DFT results

Task: estimate the r2SCAN result for the (0 1 0) surface plane of IrSnTe4 [C2/m] (6.1-Å-thick slab).
Answer: density of states within about 0.2 eV of the Fermi level 0.508 states/eV per atom

Task: estimate the HISS+SOC result for the (11-20) surface of NiAuSnSb [P3m1] (6.2 Å film).
Answer: density of states within about 0.2 eV of the Fermi level 0.442 states/eV per atom

Task: estimate the optPBE-vdW result for the (1 0 0) surface plane of Ti4Ta4W3 [C2/m] (14.4-Å-thick slab).
Answer: density of states within about 0.2 eV of the Fermi level 1.338 states/eV per atom

Q: What does HISS give for the (11-20) surface plane of Zr2GaC [R3m] (9.9-Å-thick slab)?
A: The density of states within about 0.2 eV of the Fermi level is 0.478 states/eV per atom.

Q: What does r2SCAN give for the (1 1 0) surface plane of Hf2VC3 [I4/mmm] (6.7-Å-thick slab)?
A: The density of states within about 0.2 eV of the Fermi level is 0.325 states/eV per atom.

Q: What does r2SCAN give for NdIrP [I41md]?
A: The density of states within about 0.2 eV of the Fermi level is 0.589 states/eV per atom, the spin polarisation near the Fermi level is 12.65 % and the largest spin moment on one atom is 2.763 μB.

Task: estimate the HISS result for CaMnIrGe2 [I-4m2].
Answer: density of states within about 0.2 eV of the Fermi level 0.315 states/eV per atom, spin polarisation near the Fermi level 18.60 % and largest spin moment on one atom 4.082 μB

Task: estimate the optB86b-vdW result for the (10-10) surface plane of Bi2SbTe [R-3m] (8.0-Å-thick slab) (remark: doubtful).
Answer: density of states within about 0.2 eV of the Fermi level 0.497 states/eV per atom